Computed values

rev-vdW-DF2//r²SCAN+rVV10 run on Cl2 adsorbed on Cl-terminated Ge(100)-(2×1) with one Cl per dimer atom, intact molecule, surface coverage 0.78 nm^-2 (remark: not checked against measurements; at best metastable, as a reacted form is lower in r2SCAN+rVV10) finished: E_ad (negative values indicate attraction to the surface) = -0.17 eV
r2SCAN meta-GGA run on a-In-Ga-O (cation ratio In:Ga = 1:1), In atom (bonded to 5 O at 2.05 to 2.25 Å), melt-quench model no. 1, without defects (remark: such values missed their lab check, which had only other elements; a learned potential made the glass) finished: ¹¹⁵In quadrupolar coupling constant C_Q = 343 MHz, EFG asymmetry parameter η = 0.58
r²SCAN+rVV10 run on polar o-phase (Pca21) Hf0.5Zr0.5O2 (100) film with 4 layers of metal ions and vacuum on both sides, [001] polar axis, layer-by-layer Hf/Zr ordering, in-plane lattice vectors relaxed, as-cut reference areas, adsorbate-free, faces assigned by as-cut polarity (remark: not checked against measurements; the film left that phase as it relaxed, and what it became depends on the search; rough) finished: ΔE(S→T) = 4.7 eV
r²SCAN-D4/SMD//B3LYP-D4 run on the aqueous cleavage of the Si-O bond of Si(OH)F2-OSiH3 (a cluster model of SiO2) by H3PO4 with H3O⁺, 3 further explicit waters, etchant at 1 mol/L, its parts already together, associative path (remark: this method missed its lab check) finished: Δ‡G at 25 °C (greatest increase from the reactants or any preceding local minimum) = 53.4 kJ/mol, lg(k/s⁻¹) per bond from Eyring theory at 25 °C and c(preassociated etchant) = 1 mol/L = 3.4